DFT results

Calculations on rhombohedral PdCo$_4$ [No. 166] (FM state) with optB88-vdW yield a volume of 12 Å³/atom.
With HSE06, we obtain for VTe2 [P-6m2] (spins ferromagnetic) a theoretical band gap of 0.5 eV.